matlockite PbFCl, external pressure of 4 GPa by DFT-PBE => me* 0.41 m₀
K2SeO in P63mc by DFT-PBE => enthalpy of formation -1.0 eV atom⁻¹
MgSnP2 in P3m1 by revPBE (remark: doubtful) => single-crystal elastic constant C44 17.57 GPa, Poisson's ratio (Voigt–Reuss–Hill average) 0.306, longitudinal sound speed in the polycrystalline material 4.880 km/s, polycrystalline shear wave velocity 2.578 km/s, Debye temperature from elastic constants 287.2 K
MnSe in Fm-3m, on the lattice of MnS by LDA (VWN) => near-Fermi-level density of states (DOS, window half-width ≈ 0.2 eV) 0.743 states/eV per atom, average Fermi velocity 5.387 10⁵ m/s, DOS spin polarization near EF -34.35 %, maximum local spin moment 3.604 μ_B
Ni2In-type MnNiGe, (0001)-plane biaxial strain: -3% by DFT-PBE => near-Fermi-level density of states (DOS, window half-width ≈ 0.2 eV) 0.613 states/eV per atom, DOS spin polarization near EF -4.76 %, maximum local spin moment 2.670 μ_B, strain energy per atom 24.71 meV/atom, mean in-plane stress σ∥ (positive = tensile) -11.32 GPa
WSeTe in Pm, +2% biaxial strain parallel to (001), zero out-of-plane strain by DFT-PBE => near-Fermi-level density of states (DOS, window half-width ≈ 0.4 eV) 0.311 states/eV per atom
GaAlBN3 in P3m1 by DFT-PBEsol (remark: doubtful: it includes the strain energy of another functional's geometry) => enthalpy of formation -0.8 eV atom⁻¹
InGa2PAs2 in Imm2, -3% biaxial strain parallel to (001), zero out-of-plane strain by DFT (LDA) => calculated band-gap energy 0.6 eV
MgZnSe2 in Cm by DFT (r2SCAN) (remark: doubtful: it includes the strain energy of another functional's geometry) => enthalpy of formation -1.1 eV atom⁻¹
GeHf5N8 in Pm by DFT (LDA) => ⟨dNN⟩ (Hf site, 4-fold coordination) 2.046 Å
MgCdZrGeO6 in R3 by SevenNet-0 (machine-learned potential) => compression modulus 165 GPa
Nb2S3Se in P-3m1, ordered, space group P-3m1, 5% unlike pairs by PBE+D3(BJ) (remark: doubtful) => near-Fermi-level density of states (DOS, window half-width ≈ 0.4 eV) 0.682 states/eV per atom
NaSrIn3P4 in P-43m by PBE+D4 => enthalpy of formation -0.3 eV atom⁻¹
GaHfAs2F in P-6m2 by DFT-PBEsol => volume 20 A^3/atom
Cd3ZnS4 in P-43m, +1.5% shear strain between [001] and [110] by DFT-PBEsol => lowest optical-branch frequency at the BZ center (negative for an imaginary mode) 53.21 1/cm
Ge2VSbTe5 in P3m1 by SCAN (remark: doubtful: it includes the strain energy of another functional's geometry) => enthalpy of formation -0.1 eV atom⁻¹
Ti2TaNbN4 in P2/m by DFT (r2SCAN) => near-Fermi-level density of states (DOS, window half-width ≈ 0.2 eV) 0.429 states/eV per atom
Ga4TeSe2S in P3m1, ordered, space group P3m1, 12% unlike pairs by PBE0@PBE => calculated band-gap energy 1.7 eV
AlSbO4 in P3121, (0001)-plane biaxial strain: +3% by DFT-PBE => volume 17 A^3/atom
Au2Cu in P63/mmc by DFT-PBE => near-Fermi-level density of states (DOS, window half-width ≈ 0.2 eV) 0.284 states/eV per atom
WMoS4 in R3m by PBE+D3(BJ) => a-axis lattice constant 3.154 Å, c 36.07 Å, ρ 6.539 g cm⁻³, mean NN distance 2.403 Å, shortest Mo–X distance (X in the first shell) 2.399 Å, maximum distance from Mo to its first-shell neighbors 2.400 Å
Cu2ZnSiS4 in Pmn21, -3.6% biaxial strain parallel to (001), zero out-of-plane strain by DFT-PBE => calculated band-gap energy 1.9 eV; vs experiment: unstrained Cu2ZnSiS4 (wurtz-stannite, Pmn21): band gap = 3.1 eV (indirect, E parallel to c, extrapolated to 0 K)
HfNiSi2 in Pmma, on the lattice of HfPtSi2 by DFT-PBE => near-Fermi-level density of states (DOS, window half-width ≈ 0.2 eV) 0.450 states/eV per atom
wurtzite SiC, wurtzite starting geometry by MEAM (force field) => ΔE relative to R3m 3.08 meV/atom
Ge3Si in P-4m2, (100)-plane biaxial strain: -1% by DFT-PBEsol (remark: without LO-TO splitting) => ω_max(Γ) 402 1/cm
YIn2GaO6 in P-6m2 by DFT-PBE => ρ 5.932 g cm⁻³, mean NN distance 2.103 Å, a-axis lattice constant 3.547 Å, c 12.44 Å, ⟨dNN⟩ (Y site, 5-fold coordination) 2.151 Å
SnSi3 in P-4m2, [100]–[001] shear strain: +1.8% by GW (G0W0@PBE) => calculated band-gap energy 0.6 eV
4H-ZnS by hybrid DFT (HSE06) => calculated band-gap energy 3.5 eV; vs experiment: band gap = 3.85 eV (4H)
BaSrZrTiO6 in F-43m, external pressure of 5 GPa by SevenNet-0 (machine-learned potential) => volume 13 A^3/atom
eta-AuSn4 in Ccce, (001)-plane biaxial strain: -2.25% by DFT-PBE => near-Fermi-level density of states (DOS, window half-width ≈ 0.2 eV) 0.443 states/eV per atom, mean in-plane stress σ∥ (positive = tensile) -1.839 GPa
ZrW3Si2Ge2 in Pmm2 by DFT-PBEsol => calculated band-gap energy 0.0 eV
Ti4Co5Ni in P4/mmm, uniaxial strain ε = +2.4% along [100] by EAM (force field) => strain energy per atom 0.564 meV/atom, stress along the uniaxial loading direction (positive for tension) 0.477 GPa